Computed values

When C1 Ga2 Hf6 N1 (Fm$\bar{3}$m) is calculated with DFT-r2SCAN, the V/N is 17.1 Å³/atom.